Computed values

Formula	System	Theory	Remark	⁶⁷Zn quadrupole coupling constant (C_Q) [MHz]	Quadrupolar asymmetry
low-density a-InGaZnO₄ (ρ = 5.24 g/cm³)	Zn atom (bonded to 4 O; 3.16 Å from the defect) at an O vacancy (charge 0; the missing O was bonded to 1 Ga and 2 Zn; nearest metals Ga at 1.4 Å, Zn at 1.6 Å, Zn at 2.4 Å, Zn at 3.2 Å and In at 3.5 Å)	r²SCAN	such values missed their lab check; a learned potential made the glass	38.4	0.48